Simulation summary

According to GGA-PBE, NbZrWN3 (I4mm) has a density of states N(E) averaged over approximately E_F ± 0.4 eV of 0.492 states/eV per atom. At the PW91 level, As1 Co1 (#62) (under biaxial strain of +1.5% in the (001) plane) shows a density of states N(E) averaged over approximately E_F ± 0.2 eV of 0.629 states/eV per atom, a DOS spin polarization near E_F of 7.46 % and a largest local magnetic moment (spin contribution) of 0.204 μ_B.